First-principles data

## 2D heterostructure MoTeS/Mo<sub>0.25</sub>W<sub>0.75</sub>S<sub>2</sub>
r2SCAN+rVV10 results
interface binding energy: 17.9 meV Å⁻²
interlayer distance: 3.36 Å
interface dipole (ID): 0.0686 eV

## 2D heterostructure MoTeS/HfSe<sub>2</sub>
r2SCAN+rVV10 results
interface binding energy: 15.6 meV Å⁻²
interlayer distance: 3.37 Å
interface dipole (ID): 0.0364 eV

## 2D heterostructure ZrSeS/PdSe<sub>2</sub>
r2SCAN+rVV10 results
interface binding energy: 13.9 meV Å⁻²
interlayer distance: 3.23 Å
interface dipole (ID): 0.100 eV

## 2D heterostructure WTe<sub>2</sub>/HfSe<sub>2</sub>
r2SCAN+rVV10 results
remark: unreliable, as it has next to no gap
interface binding energy: 15.8 meV Å⁻²
interlayer distance: 3.66 Å
interface dipole (ID): -0.147 eV

## 2D heterostructure PtTe<sub>2</sub>/PtSSe
r2SCAN+rVV10 results
interface binding energy: 14.6 meV Å⁻²
interlayer distance: 3.62 Å
interface dipole (ID): -0.0537 eV

## 2D heterostructure ZrS<sub>2</sub>/PtTeS
r2SCAN+rVV10 results
interface binding energy: 14.4 meV Å⁻²
interlayer distance: 3.22 Å
interface dipole (ID): -0.0375 eV

## 2D heterostructure ZrS<sub>2</sub>/CdPSe<sub>3</sub>
r2SCAN+rVV10 results
interface binding energy: 13.3 meV Å⁻²
interlayer distance: 3.39 Å
interface dipole (ID): 0.122 eV

## 2D heterostructure ZrSSe/MoSe<sub>2</sub>
r2SCAN+rVV10 results
interface binding energy: 15.6 meV Å⁻²
interlayer distance: 3.47 Å
interface dipole (ID): 0.0880 eV

## 2D heterostructure MoS<sub>2</sub>/ZrSe<sub>2</sub>
r2SCAN+rVV10 results
interface binding energy: 15.7 meV Å⁻²
interlayer distance: 3.32 Å
interface dipole (ID): -0.0330 eV

## 2D heterostructure Mo<sub>0.25</sub>W<sub>0.75</sub>Te<sub>2</sub>/WSeS
r2SCAN+rVV10 results
interface binding energy: 17.6 meV Å⁻²
interlayer distance: 3.63 Å
interface dipole (ID): -0.0948 eV

## 2D heterostructure GeI<sub>2</sub>/MoO<sub>3</sub>
r2SCAN+rVV10 results
remark: unreliable, as it has next to no gap
interface binding energy: 9.10 meV Å⁻²
interlayer distance: 3.16 Å
interface dipole (ID): -1.02 eV

## 2D heterostructure PdS<sub>2</sub>/HfS<sub>2</sub>
r2SCAN+rVV10 results
interface binding energy: 14.4 meV Å⁻²
interlayer distance: 3.24 Å
interface dipole (ID): -0.0764 eV

## 2D heterostructure PtTeSe/MoSe<sub>2</sub>
r2SCAN+rVV10 results
interface binding energy: 16.3 meV Å⁻²
interlayer distance: 3.46 Å
interface dipole (ID): 0.124 eV

## 2D heterostructure PtSSe/WSeS
r2SCAN+rVV10 results
interface binding energy: 16.1 meV Å⁻²
interlayer distance: 3.45 Å
interface dipole (ID): -0.0157 eV

## HfNCl on BiOBr
r2SCAN+rVV10 results
interface binding energy: 12.0 meV Å⁻²
interlayer distance: 3.41 Å
interface dipole (ID): -0.0127 eV

## 2D heterostructure PtSe<sub>2</sub>/PtTe<sub>2</sub>
r2SCAN+rVV10 results
interface binding energy: 15.4 meV Å⁻²
interlayer distance: 3.52 Å
interface dipole (ID): 0.187 eV